[r2SCAN+rVV10] chalcopyrite zinc tin phosphide: ¹¹⁹Sn quadrupole splitting = 0.02 mm/s